Computed values

We ran rev-vdW-DF2 on an adatom of Se on free-standing monolayer 1T-HfSe2 (remark: depends on the cell's size; not checked against measurements) and found that its ΔHf (neutral, Δμ_Se = 0, bulk Se reference) is 0.88 eV, its formation energy at q = 0 under hafnium-rich conditions is 2.79 eV and its formation energy at q = 0 under selenium-rich conditions is 0.88 eV.

When gaseous ScCp2I is calculated with PBE0-D3(BJ), the dipole moment is 4.36 D, the energy of the highest-lying occupied molecular orbital is -6.21 eV, the theoretical HOMO–LUMO gap is 4.30 eV, the zero-point vibrational energy is 445.8 kJ/mol, the standard absolute molar entropy, 298 K is 465 J/(mol K) and the harmonic vibrational frequency of the most intense IR band is 817 cm⁻¹.

When an O2 molecule at an interstitial site in amorphous InGaZnO with an In:Ga:Zn ratio of 3:2:1 (adjacent to a void, where the 0 charge state is a spin-triplet O2 molecule with one O coordinated to In at 2.63 Å and the other to no cation) is calculated with HSE06 (relaxed in HSE06) (remark: a learned potential made the glass; not checked against measurements, and a related check on crystals missed; one site in one model), the (-2/0) CTL below the CBM is 0.63 eV, the (-1/0) CTL below the CBM is 1.06 eV and the (-2/-1) CTL below the CBM is 0.21 eV.

When a surface O atom (bonded to Si, and to Si of the adsorbate; 0.4 Å below the adsorbate-free surface's top heavy atom) beside the adsorbed product of the step O-Si(SiCl3)Cl2* + H2O → O-Si(SiCl3)Cl(OH)* + HCl (earlier: Si2Cl6 binds at O-H and loses Cl as HCl; SiCl3 = trichlorosilyl) on amorphous SiO2 with 4.1 OH per nm² (coverage 0.69 per nm²) is calculated with r2SCAN ΔSCF on r2SCAN+rVV10 geometries (remark: its lab check passed, but had no case like this; one small patch, and a learned potential made the glass; the surface is metastable, as it has a lower form; the product may have lower forms), the O 1s XPS binding energy referred to the vacuum level of the surface before adsorption and calibrated to a single measured peak is 538.01 eV, the XPS chemical shift of O 1s from the substrate component is -0.19 eV, the initial-state O 1s chemical shift referenced to the substrate signal is -0.06 eV and the final-state contribution to the O 1s core-level shift relative to the substrate peak is -0.13 eV.